Calculated properties

At the r²SCAN level, the Cu-N pair (Cu on Rh's site and interstitial N) in Rh (Fm-3m) (separated by 3.32 Å, 3 host atoms adjacent to both, 6 Rh around N, 108-site supercell) shows a shortest N-Rh distance of 2.00 Å.